Relaxed structures from a DFT study of interstitial O near the interface of Al2O3 on GaN(0001)

They can include metastable forms and reference structures, such as a clean host or a free molecule. Learned potentials proposed many of the starting structures, and made any amorphous part.

A periodic cell (Al52Ga75H4N75O80), relaxed in r2SCAN:
286
Lattice="11.4785 0 0 -0.4415 11.47 0 -0.3313 -0.3754 23.6772" pbc="T T T"
N 0.808 10.137 0.027
N 8.735 2.464 0.102
N 2.527 3.985 0.062
N 11.023 4.791 0.123
N 4.645 6.262 0.149
N 6.537 0.171 0.227
N 0.311 1.708 0.197
N 6.962 8.546 0.152
N 3.904 9.37 0.188
N 1.662 7.081 0.267
N 10.136 7.923 0.295
N 9.147 10.882 0.286
Ga 7.241 3.621 0.624
Ga 5.119 1.445 0.669
Ga 2.143 2.189 0.7
Ga 4.3 4.45 0.738
Ga 2.551 10.64 0.747
Ga 8.301 0.729 0.849
Ga 10.458 3.038 0.787
Ga 1.298 5.235 0.81
Ga 6.425 6.791 0.774
Ga 3.449 7.589 0.826
Ga 5.671 9.831 0.825
Ga 10.955 11.355 0.798
O 8.267 5.834 0.874
Ga 0.402 8.447 0.855
Ga 8.689 9.066 0.902
Ga 10.027 6.158 0.987
N 7.393 3.728 2.624
N 5.188 1.447 2.659
N 2.115 2.208 2.673
N 10.511 2.998 2.733
N 4.318 4.491 2.703
N 6.494 6.805 2.733
N 2.555 10.638 2.71
N 10.958 11.386 2.742
N 8.295 0.704 2.774
N 1.267 5.27 2.752
N 3.44 7.576 2.763
N 0.388 8.369 2.788
N 8.734 9.093 2.822
N 5.658 9.866 2.76
N 9.764 6.074 2.886
Ga 7.893 5.53 3.228
Ga 3.441 0.949 3.349
Ga 5.653 3.225 3.327
Ga 6.513 0.195 3.366
Ga 0.356 1.707 3.364
Ga 8.727 2.505 3.36
Ga 2.573 3.975 3.37
Ga 4.756 6.275 3.372
Ga 1.686 7.059 3.411
Ga 6.958 8.571 3.41
Ga 3.879 9.367 3.376
Ga 0.816 10.145 3.42
Ga 9.182 10.896 3.403
Ga 11.008 4.74 3.459
Ga 10.105 7.869 3.467
N 7.872 5.528 5.248
N 6.527 0.188 5.315
N 3.435 0.946 5.306
N 0.357 1.698 5.321
N 8.751 2.481 5.318
N 5.657 3.232 5.286
N 2.554 3.986 5.327
N 4.764 6.292 5.321
N 3.876 9.364 5.327
N 9.192 10.893 5.35
N 10.973 4.744 5.391
N 1.673 7.049 5.357
N 10.082 7.84 5.394
N 6.977 8.596 5.35
N 0.798 10.12 5.36
Ga 5.2 1.458 5.948
Ga 7.424 3.764 5.928
Ga 4.329 4.501 5.931
Ga 6.553 6.789 5.927
Ga -0.08 -0.076 6.002
Ga 8.295 0.695 5.96
Ga 2.113 2.206 5.981
Ga 10.517 2.96 5.995
Ga 1.25 5.266 6.016
Ga 9.617 6.031 5.953
Ga 3.445 7.574 5.96
Ga 0.368 8.336 6.016
Ga 8.748 9.11 5.994
Ga 5.645 9.875 5.961
Ga 2.56 10.64 5.984
N 8.3 0.676 7.913
N 5.184 1.456 7.894
N 2.104 2.203 7.94
N 7.425 3.749 7.886
N 4.323 4.512 7.873
N 9.615 6.026 7.911
N 6.554 6.814 7.88
N 3.437 7.579 7.907
N 8.771 9.1 7.939
N 5.64 9.886 7.907
N 2.543 10.635 7.93
N -0.067 -0.091 7.956
N 10.526 2.951 7.951
N 1.232 5.264 7.979
N 0.362 8.319 7.962
Ga 8.74 2.459 8.541
Ga 5.65 3.239 8.499
Ga 4.783 6.303 8.483
Ga 6.983 8.616 8.514
Ga 3.873 9.368 8.543
Ga 6.52 0.207 8.554
Ga 3.433 0.937 8.587
Ga 0.357 1.672 8.638
Ga 2.584 3.979 8.552
Ga 10.911 4.753 8.578
Ga 7.853 5.532 8.553
Ga 1.691 7.061 8.59
Ga 10.073 7.791 8.586
Ga 0.8 10.091 8.623
Ga 9.2 10.889 8.586
N 5.64 3.256 10.426
N 4.789 6.323 10.406
N 6.994 8.665 10.446
N 6.495 0.251 10.501
N 3.405 0.928 10.54
N 8.742 2.456 10.479
N 2.609 3.976 10.511
N 7.82 5.535 10.516
N 10.075 7.755 10.541
N 3.86 9.378 10.482
N 9.222 10.892 10.531
N 0.353 1.639 10.633
N 10.88 4.746 10.553
N 1.705 7.032 10.57
N 0.807 10.024 10.585
Ga 1.229 5.216 11.003
Ga 10.478 2.931 11.14
Ga 7.397 3.723 11.052
Ga 4.386 4.56 11.064
Ga 6.518 6.869 11.068
Ga 3.498 7.589 11.086
Ga 8.778 9.112 11.089
Ga 5.64 9.924 11.057
Ga 8.284 0.674 11.179
Ga 5.155 1.523 11.164
Ga 2.131 2.215 11.211
Ga 2.545 10.615 11.208
Ga 9.54 6.021 11.272
Ga 0.344 8.24 11.255
Ga -0.506 11.276 11.303
H 8.314 0.625 12.712
O 1.093 5.028 12.833
O 6.587 7.382 12.833
O 4.801 1.931 12.938
O 7.316 3.371 12.876
O 4.778 4.78 12.908
O 3.888 7.506 12.886
O 9.076 8.967 12.92
O 5.346 9.995 12.874
O 1.833 2.455 13.05
O 10.391 3 13.079
O 9.031 6.129 13.131
O -0.248 10.714 13.098
O 2.56 10.833 13.091
O 0.221 7.857 13.164
Al 5.599 3.308 13.738
Al 8.145 7.674 13.659
Al 0.502 3.591 13.788
Al 5.299 8.379 13.801
Al 8.725 2.898 13.882
Al 4.028 6.062 13.912
Al 0.83 6.378 13.933
Al 4.172 10.889 13.926
Al 10.57 9.207 14.066
Al 1.134 11.143 14.309
Al 2.829 2.405 14.537
O 2.423 6.197 14.746
O 8.643 1.329 14.754
O -0.3 5.229 14.819
Al 9.329 5.728 14.909
O 6.962 8.617 14.851
O 5.524 0.466 15.008
O 4.107 3.606 14.982
O 4.251 9.417 14.963
O 5.077 6.854 15.063
O 9.636 7.619 15.098
O 3.027 0.743 15.216
O 0.409 0.787 15.174
O 6.633 2.974 15.228
O 8.963 4.012 15.184
O 0.708 9.626 15.231
O 9.436 10.242 15.217
Al 10.136 0.499 15.366
O 1.343 3.152 15.363
Al 7.011 1.172 15.59
O 7.52 5.936 15.66
Al 7.952 9.638 15.94
Al 6.494 7.315 16.125
Al 7.442 4.216 16.291
Al 4.486 0.832 16.491
Al 2.416 6.491 16.492
Al 0.608 1.976 16.632
Al -0.163 5.065 16.622
O 7.24 11.089 16.555
Al 4.331 3.957 16.716
Al 4.068 9.155 16.651
O 10.314 1.434 16.843
O 2.587 8.212 16.838
O 0.736 6.509 16.872
Al 0.97 9.083 16.883
O 9.726 5.824 16.958
Al 9.611 7.609 17.011
O 7.962 8.272 17.082
O 6.129 1.432 17.208
O 3.785 2.359 17.246
O 5.325 8.06 17.349
O 5.901 4.517 17.372
O 3.2 5.2 17.395
O 10.759 8.896 17.429
O -0.032 3.555 17.505
O 3.968 10.746 17.453
O 8.49 3.817 17.769
Al 9.538 2.451 18.022
Al 7.127 0.355 18.077
O 1.501 1.395 18.116
O 1.543 9.845 18.466
Al 9.047 5.361 18.68
O 8.472 1.181 18.755
Al 3.238 2.299 18.927
O 9.681 7.226 19.002
Al 5.058 7.673 19.06
Al 10.254 9.301 19.109
Al 1.515 -0.033 19.197
Al 5.837 4.626 19.21
O 2.096 3.675 19.328
O 5.893 10.776 19.253
O -0.649 11.021 19.29
Al 0.278 3.472 19.385
Al 2.89 5.315 19.351
O 4.602 6.014 19.39
O 1.646 6.645 19.44
O 3.734 8.808 19.43
O 8.664 10.115 19.354
Al 4.075 10.647 19.353
O 10.539 2.194 19.5
O 10.684 4.964 19.451
O 3.372 0.586 19.581
O 4.756 3.23 19.624
Al 1.928 8.444 19.649
Al 9.841 0.495 19.675
O 7.507 5.21 19.675
Al -0.214 6.671 19.814
O 6.493 8.065 19.942
Al 7.1 9.665 19.866
O 0.099 8.508 20.078
O 1.557 -0.285 21.122
O 6.727 2.12 21.326
O 0.508 3.612 21.305
O 2.997 5.132 21.279
O 3.961 10.622 21.324
O 9.301 0.626 21.41
O 5.721 4.745 21.404
O 3.356 2.269 21.52
Al 5.189 2.909 21.503
O 2.026 8.646 21.473
O 8.961 3.876 21.586
Al 7.55 5.107 21.557
O 10.792 6.325 21.562
O 7.235 9.734 21.636
Al 3.137 0.448 21.667
O 4.822 7.628 21.747
O 10.018 9.267 21.739
Al 2.208 3.632 21.849
O 8.034 6.885 21.766
Al 0.462 9.596 21.759
Al 8.343 2.146 21.889
Al 10.603 4.535 21.916
Al 6.632 8.04 21.896
Al 4.434 5.882 21.966
Al 3.657 8.998 22.008
Al 8.75 10.473 22.144
Al 9.639 7.527 22.153
H 6.239 -0.235 22.883
H -0.044 1.315 22.852
H 1.328 6.732 22.924
N 7.059 4.969 23.455
N 3.063 0.503 23.639
N 5.166 2.792 23.606

A periodic cell (Al52Ga75H4N75O80), relaxed in r2SCAN:
286
Lattice="11.4785 0 0 -0.4415 11.47 0 -0.3313 -0.3754 23.6772" pbc="T T T"
N -0.132 4.309 0.033
N 0.798 10.032 0.034
N 8.734 2.464 0.124
N 2.638 3.939 0.064
N 7.747 5.529 0.067
N 6.527 0.162 0.235
N 0.377 1.584 0.216
N 4.701 6.259 0.161
N 6.929 8.571 0.159
N 3.885 9.344 0.183
N 1.648 7.001 0.263
N 9.963 7.969 0.301
N 9.144 10.938 0.278
Ga 5.159 1.476 0.673
Ga 2.182 2.156 0.7
Ga 7.359 3.745 0.698
Ga 2.533 10.604 0.739
Ga 10.477 2.833 0.824
Ga 4.367 4.441 0.751
Ga 1.38 5.152 0.835
Ga 6.456 6.783 0.786
Ga 3.438 7.562 0.812
Ga 0.305 8.311 0.838
Ga 5.633 9.83 0.833
Ga 10.976 11.267 0.811
Ga 8.271 0.744 0.855
Ga 9.271 6.27 0.922
Ga 8.623 9.181 0.893
N 5.172 1.437 2.668
N 2.103 2.189 2.677
N 7.384 3.727 2.698
N 4.301 4.482 2.72
N 6.5 6.792 2.748
N 2.523 10.612 2.708
N 8.266 0.69 2.785
N 10.48 2.94 2.757
N 1.224 5.245 2.755
N 9.568 6.033 2.792
N 3.411 7.554 2.754
N 0.331 8.312 2.776
N 8.691 9.104 2.821
N 5.623 9.853 2.77
N 10.939 11.353 2.754
Ga 3.422 0.922 3.347
Ga 5.627 3.205 3.347
Ga 6.488 0.18 3.378
Ga 0.351 1.675 3.376
Ga 8.701 2.475 3.399
Ga 2.547 3.954 3.378
Ga 10.921 4.739 3.362
Ga 7.794 5.492 3.401
Ga 4.734 6.268 3.371
Ga 1.652 7.032 3.401
Ga 10.036 7.828 3.421
Ga 6.929 8.573 3.422
Ga 3.847 9.347 3.377
Ga 0.783 10.095 3.409
Ga 9.159 10.89 3.417
N 6.501 0.175 5.326
N 3.41 0.926 5.307
N 0.335 1.682 5.329
N 8.719 2.463 5.349
N 5.627 3.216 5.306
N 2.527 3.972 5.331
N 10.921 4.745 5.325
N 7.822 5.511 5.339
N 4.738 6.283 5.322
N 1.644 7.033 5.346
N 3.848 9.347 5.328
N 10.041 7.808 5.359
N 6.946 8.584 5.362
N 0.768 10.095 5.352
N 9.165 10.88 5.361
Ga 4.301 4.492 5.939
Ga 11.375 -0.094 6.002
Ga 8.268 0.675 5.982
Ga 5.17 1.44 5.959
Ga 2.092 2.189 5.984
Ga 10.493 2.958 5.98
Ga 7.386 3.729 5.976
Ga 1.203 5.25 5.987
Ga 9.594 6.017 5.972
Ga 6.506 6.794 5.968
Ga 3.411 7.559 5.96
Ga 0.329 8.313 5.999
Ga 8.723 9.091 5.992
Ga 5.613 9.866 5.971
Ga 2.528 10.62 5.98
N 8.273 0.664 7.931
N 5.159 1.446 7.903
N 2.083 2.192 7.941
N 10.503 2.948 7.94
N 7.396 3.733 7.921
N 4.301 4.506 7.879
N 9.592 6.014 7.92
N 6.524 6.812 7.908
N 3.41 7.568 7.905
N 0.331 8.305 7.947
N 8.747 9.086 7.936
N 5.615 9.881 7.916
N 2.517 10.622 7.926
N -0.092 -0.104 7.953
N 1.2 5.253 7.957
Ga 5.617 3.226 8.521
Ga 2.556 3.974 8.541
Ga 4.752 6.297 8.497
Ga 6.959 8.616 8.529
Ga 3.847 9.357 8.546
Ga 6.492 0.201 8.575
Ga 3.41 0.923 8.587
Ga 0.331 1.662 8.627
Ga 8.725 2.446 8.553
Ga 10.889 4.743 8.585
Ga 7.827 5.526 8.568
Ga 1.662 7.048 8.579
Ga 10.049 7.782 8.59
Ga 0.774 10.076 8.616
Ga 9.177 10.875 8.589
N 5.615 3.248 10.448
N 4.767 6.321 10.416
N 6.465 0.258 10.524
N 3.387 0.918 10.539
N 8.731 2.45 10.489
N 2.59 3.973 10.497
N 7.8 5.533 10.528
N 10.055 7.75 10.54
N 6.971 8.669 10.457
N 3.841 9.372 10.481
N 9.2 10.885 10.532
N 0.328 1.629 10.616
N 10.865 4.742 10.558
N 1.686 7.025 10.559
N 0.786 10.014 10.575
Ga 1.215 5.212 11.003
Ga 10.468 2.925 11.148
Ga 7.382 3.717 11.053
Ga 4.364 4.56 11.074
Ga 6.495 6.87 11.08
Ga 3.476 7.587 11.093
Ga 8.758 9.108 11.096
Ga 5.614 9.926 11.076
Ga 8.265 0.667 11.191
Ga 5.116 1.525 11.195
Ga 2.105 2.207 11.177
Ga 2.524 10.603 11.203
Ga 9.524 6.019 11.279
Ga 0.326 8.232 11.251
Ga -0.525 11.266 11.297
H 8.299 0.605 12.723
O 1.122 5.02 12.834
O 6.574 7.395 12.839
O 7.315 3.355 12.874
O 4.793 4.804 12.905
O 3.877 7.52 12.891
O 9.068 8.962 12.921
O 5.309 10.018 12.886
O 4.71 1.99 12.977
O 1.839 2.431 13.008
O 10.412 3.003 13.083
O 9.031 6.135 13.135
O -0.257 10.703 13.087
O 2.545 10.823 13.076
O 0.221 7.844 13.151
Al 8.133 7.675 13.665
Al 5.617 3.338 13.753
Al 0.548 3.57 13.785
Al 5.286 8.407 13.811
Al 8.742 2.911 13.884
Al 4.037 6.078 13.918
Al 0.848 6.375 13.928
Al 4.136 10.922 13.969
Al 10.566 9.193 14.068
Al 1.133 11.12 14.284
Al 2.938 2.376 14.428
O 8.682 1.341 14.748
O -0.27 5.238 14.828
O 2.434 6.208 14.753
O 6.965 8.64 14.849
Al 9.356 5.749 14.913
O 5.583 0.48 14.997
O 4.145 3.63 14.98
O 4.247 9.438 14.984
O 5.082 6.877 15.065
O 9.655 7.641 15.093
O 3.119 0.717 15.167
O 0.455 0.771 15.172
O 6.668 2.987 15.225
O 8.982 4.033 15.173
O 0.72 9.607 15.21
O 9.453 10.257 15.208
O 1.435 3.118 15.316
Al 10.176 0.511 15.365
Al 7.06 1.185 15.592
O 7.532 5.959 15.638
Al 7.971 9.655 15.932
Al 6.507 7.335 16.122
Al 7.472 4.237 16.28
Al 4.547 0.852 16.492
Al 2.435 6.517 16.496
Al 0.679 1.995 16.606
Al -0.143 5.108 16.631
O 7.287 11.11 16.565
Al 4.352 3.981 16.708
Al 4.088 9.175 16.673
O 10.365 1.481 16.817
O 2.609 8.234 16.844
O 9.735 5.846 16.934
O 0.75 6.559 16.878
Al 0.984 9.091 16.872
Al 9.626 7.634 17.019
O 7.974 8.289 17.073
O 6.184 1.454 17.207
O 3.85 2.374 17.255
O 5.934 4.537 17.357
O 3.245 5.241 17.392
O 5.346 8.069 17.353
O 10.768 8.939 17.415
O 0.057 3.587 17.468
O 4.015 10.773 17.462
O 8.522 3.839 17.759
Al 9.583 2.48 18.009
Al 7.179 0.382 18.084
O 1.551 1.403 18.093
O 1.576 9.872 18.445
Al 9.072 5.382 18.681
O 8.526 1.212 18.753
Al 3.329 2.321 18.942
O 9.7 7.25 18.965
Al 5.092 7.684 19.064
Al 10.287 9.347 19.096
Al 1.558 -0.01 19.184
Al 5.913 4.638 19.185
Al 0.354 3.509 19.343
O 2.187 3.69 19.289
O 5.934 10.814 19.261
O -0.61 11.059 19.288
O 10.729 4.993 19.385
Al 2.946 5.338 19.353
O 4.67 6.014 19.41
O 1.698 6.665 19.424
O 3.768 8.827 19.417
O 8.698 10.151 19.36
Al 4.121 10.665 19.359
O 10.598 2.237 19.477
O 3.416 0.605 19.593
Al 1.962 8.466 19.626
Al 9.895 0.545 19.68
O 4.849 3.257 19.657
O 7.552 5.216 19.703
Al -0.179 6.704 19.763
O 6.515 8.106 19.945
Al 7.135 9.698 19.871
O 0.132 8.539 20.039
O 1.598 -0.287 21.13
O 0.599 3.701 21.213
O 6.769 2.091 21.341
O 3.063 5.136 21.28
O 3.997 10.617 21.327
O 9.36 0.658 21.416
O 3.436 2.276 21.536
Al 5.268 2.932 21.534
O 5.816 4.767 21.529
O 10.821 6.385 21.474
O 2.049 8.643 21.453
O 8.988 3.876 21.599
O 7.265 9.763 21.643
Al 3.181 0.451 21.669
Al 7.614 5.138 21.65
O 8.03 6.921 21.743
O 4.84 7.637 21.741
O 10.045 9.283 21.728
Al 0.486 9.581 21.749
Al 2.268 3.638 21.847
Al 8.38 2.157 21.907
Al 10.655 4.554 21.89
Al 6.64 8.076 21.894
Al 4.485 5.891 21.974
Al 3.668 8.995 22.003
Al 9.646 7.536 22.138
Al 8.787 10.499 22.133
H 6.235 -0.244 22.891
H -0.007 1.219 22.874
H 1.304 6.65 22.919
N 3.106 0.482 23.646
O 10.268 5.198 23.577
N 5.299 2.842 23.651

A periodic cell (Al52Ga75H4N75O80), relaxed in r2SCAN:
286
Lattice="11.4785 0 0 -0.4415 11.47 0 -0.3313 -0.3754 23.6772" pbc="T T T"
N 0.809 10.125 0.03
N 8.739 2.368 0.104
N 2.535 4.018 0.084
N 10.949 4.797 0.122
N 6.962 8.681 0.131
N 6.522 0.203 0.249
N 0.318 1.719 0.202
N 4.772 6.268 0.162
N 3.901 9.373 0.19
N 1.693 7.07 0.25
N 10.118 7.934 0.27
N 9.185 10.886 0.269
Ga 5.089 1.446 0.692
Ga 2.141 2.21 0.706
Ga 6.53 6.905 0.745
Ga 2.541 10.632 0.749
Ga 10.432 3.028 0.788
Ga 7.235 3.321 0.835
Ga 4.327 4.474 0.766
Ga 1.23 5.247 0.801
Ga 9.701 6.123 0.801
Ga 3.489 7.574 0.815
Ga 0.389 8.407 0.839
Ga 5.649 9.874 0.839
Ga 10.977 11.358 0.803
Ga 8.318 0.657 0.868
O 7.897 4.986 0.903
Ga 8.707 9.104 0.881
N 5.156 1.409 2.681
N 2.106 2.2 2.678
N 10.482 2.968 2.736
N 4.312 4.477 2.725
N 1.228 5.259 2.742
N 9.643 6.04 2.747
N 6.535 6.795 2.697
N 2.536 10.611 2.713
N 10.956 11.373 2.746
N 8.292 0.644 2.792
N 7.35 3.561 2.805
N 3.442 7.552 2.752
N 0.368 8.334 2.773
N 8.731 9.079 2.804
N 5.645 9.846 2.772
Ga 7.839 5.435 3.231
Ga 6.501 0.17 3.386
Ga 3.41 0.918 3.36
Ga 0.348 1.698 3.366
Ga 8.741 2.416 3.438
Ga 5.587 3.167 3.407
Ga 2.545 3.975 3.366
Ga 10.938 4.749 3.389
Ga 4.777 6.266 3.351
Ga 1.677 7.039 3.395
Ga 10.069 7.805 3.405
Ga 6.965 8.559 3.407
Ga 3.867 9.347 3.377
Ga 0.796 10.11 3.414
Ga 9.19 10.858 3.415
N 6.515 0.17 5.333
N 3.416 0.921 5.316
N 0.347 1.683 5.324
N 5.618 3.202 5.346
N 2.534 3.975 5.324
N 10.941 4.735 5.342
N 7.846 5.491 5.251
N 4.761 6.277 5.305
N 1.665 7.032 5.343
N 10.065 7.798 5.35
N 6.969 8.575 5.348
N 3.864 9.345 5.327
N 8.75 2.438 5.375
N 0.782 10.096 5.355
N 9.187 10.865 5.359
Ga 7.405 3.729 5.94
Ga 4.304 4.495 5.942
Ga 9.593 6.006 5.945
Ga 6.544 6.768 5.928
Ga 11.391 -0.093 6.003
Ga 8.287 0.655 5.989
Ga 5.176 1.423 5.977
Ga 2.101 2.192 5.983
Ga 10.515 2.952 5.997
Ga 1.219 5.252 5.991
Ga 3.436 7.554 5.951
Ga 0.346 8.309 5.994
Ga 8.747 9.076 5.983
Ga 5.634 9.852 5.965
Ga 2.542 10.614 5.985
N 8.29 0.653 7.935
N 5.172 1.435 7.916
N 2.096 2.191 7.943
N 7.413 3.73 7.898
N 4.309 4.506 7.882
N 9.603 6.009 7.904
N 6.544 6.8 7.88
N 3.427 7.564 7.9
N 0.348 8.303 7.946
N 8.765 9.08 7.93
N 5.631 9.869 7.911
N 2.532 10.618 7.931
N -0.075 -0.104 7.957
N 10.521 2.943 7.954
N 1.215 5.252 7.961
Ga 8.735 2.443 8.542
Ga 5.634 3.226 8.504
Ga 2.568 3.971 8.547
Ga 4.773 6.295 8.486
Ga 6.977 8.601 8.512
Ga 3.863 9.353 8.543
Ga 6.509 0.189 8.571
Ga 3.419 0.921 8.594
Ga 0.349 1.66 8.637
Ga 10.901 4.744 8.579
Ga 7.842 5.517 8.553
Ga 1.679 7.047 8.576
Ga 10.065 7.773 8.581
Ga 0.789 10.073 8.618
Ga 9.195 10.868 8.587
N 5.631 3.249 10.431
N 4.783 6.32 10.408
N 6.989 8.659 10.445
N 6.485 0.245 10.516
N 3.397 0.921 10.547
N 8.74 2.447 10.481
N 2.601 3.971 10.507
N 7.815 5.529 10.517
N 10.07 7.746 10.536
N 3.853 9.37 10.483
N 9.217 10.882 10.53
N 0.346 1.631 10.631
N 10.876 4.741 10.555
N 1.699 7.026 10.559
N 0.801 10.015 10.581
Ga 7.393 3.715 11.044
Ga 1.225 5.213 11.001
Ga 10.475 2.925 11.139
Ga 4.378 4.556 11.063
Ga 6.512 6.863 11.07
Ga 3.49 7.582 11.087
Ga 8.774 9.103 11.087
Ga 5.634 9.915 11.061
Ga 8.281 0.664 11.183
Ga 5.143 1.521 11.175
Ga 2.123 2.21 11.205
Ga 0.339 8.233 11.249
Ga 2.538 10.606 11.209
Ga 9.535 6.017 11.273
Ga -0.511 11.268 11.299
H 8.318 0.612 12.716
O 1.116 5.036 12.834
O 6.585 7.386 12.833
O 4.776 1.96 12.947
O 7.32 3.373 12.87
O 4.782 4.792 12.904
O 3.879 7.506 12.89
O 9.076 8.968 12.917
O 5.337 9.993 12.876
O 1.834 2.458 13.042
O 10.4 3.012 13.078
O 9.036 6.138 13.132
O -0.247 10.716 13.094
O 2.561 10.842 13.093
O 0.23 7.863 13.159
Al 5.608 3.328 13.734
Al 8.142 7.679 13.659
Al 0.516 3.599 13.786
Al 5.295 8.381 13.804
Al 8.734 2.914 13.877
Al 4.028 6.065 13.919
Al 0.847 6.389 13.93
Al 4.172 10.892 13.934
Al 10.57 9.209 14.066
Al 1.135 11.153 14.299
Al 2.857 2.416 14.511
O 8.657 1.346 14.748
O -0.282 5.246 14.818
O 2.428 6.209 14.765
O 6.966 8.631 14.848
Al 9.347 5.748 14.909
O 5.537 0.476 14.999
O 4.117 3.632 14.984
O 4.25 9.423 14.97
O 5.085 6.86 15.06
O 9.657 7.64 15.094
O 0.421 0.799 15.165
O 3.046 0.764 15.217
O 6.647 2.993 15.218
O 8.98 4.028 15.177
O 0.72 9.642 15.228
O 9.442 10.257 15.212
Al 10.148 0.513 15.363
O 1.367 3.162 15.355
Al 7.023 1.188 15.577
O 7.533 5.955 15.644
Al 7.957 9.655 15.937
Al 6.504 7.33 16.121
Al 7.463 4.235 16.276
Al 4.5 0.856 16.487
Al 2.423 6.507 16.512
Al 0.633 1.987 16.623
Al -0.15 5.074 16.619
O 7.254 11.111 16.553
Al 4.346 3.984 16.714
Al 4.069 9.174 16.659
O 10.334 1.448 16.838
O 2.585 8.233 16.849
O 9.737 5.841 16.936
O 0.751 6.5 16.915
Al 0.982 9.129 16.886
Al 9.629 7.63 17.01
O 7.973 8.283 17.074
O 6.146 1.463 17.19
O 3.816 2.389 17.264
O 5.326 8.068 17.342
O 5.924 4.543 17.357
O 3.239 5.234 17.418
O 10.773 8.926 17.424
O -0.018 3.565 17.5
O 3.974 10.771 17.451
O 8.505 3.841 17.763
Al 9.576 2.487 18.012
Al 7.149 0.403 18.068
O 1.524 1.416 18.109
O 1.559 9.879 18.471
O 8.497 1.224 18.748
Al 9.07 5.389 18.662
Al 3.282 2.334 18.945
O 9.703 7.235 18.975
Al 5.067 7.702 19.057
Al 10.274 9.333 19.105
Al 1.535 0.001 19.2
Al 5.888 4.653 19.178
O 5.9 10.841 19.241
O 2.131 3.697 19.343
O 8.682 10.153 19.324
O -0.627 11.048 19.294
Al 0.309 3.496 19.385
O 10.701 4.977 19.438
Al 2.934 5.335 19.377
O 4.658 6.032 19.427
O 3.741 8.834 19.42
Al 4.091 10.676 19.354
O 10.572 2.221 19.495
O 1.681 6.655 19.467
O 3.397 0.625 19.595
Al 1.94 8.463 19.646
Al 9.866 0.53 19.664
O 4.803 3.288 19.655
O 7.535 5.255 19.667
Al -0.195 6.682 19.804
Al 7.113 9.74 19.85
O 6.474 8.161 19.929
O 0.113 8.514 20.06
O 1.578 -0.252 21.126
O 6.711 2.055 21.342
O 0.533 3.655 21.312
O 3.065 5.143 21.304
O 3.974 10.638 21.326
O 9.338 0.665 21.397
O 3.401 2.302 21.55
Al 5.238 2.94 21.531
O 5.834 4.763 21.526
O 10.771 6.334 21.547
O 2.034 8.674 21.468
O 8.931 3.874 21.59
Al 7.627 5.225 21.555
O 8.047 7.05 21.626
O 7.245 9.835 21.615
Al 3.162 0.475 21.671
O 4.839 7.658 21.75
O 10.049 9.322 21.709
Al 0.48 9.628 21.762
Al 8.325 2.139 21.896
Al 2.235 3.661 21.871
Al 10.59 4.535 21.918
Al 6.635 8.147 21.873
Al 4.508 5.901 21.973
Al 3.663 9.016 22.011
Al 9.651 7.584 22.122
Al 8.778 10.519 22.129
H 6.235 -0.2 22.905
H -0.04 1.322 22.858
H 1.353 6.723 22.907
N 7.66 5.622 23.492
N 3.056 0.511 23.645
N 5.209 2.815 23.652
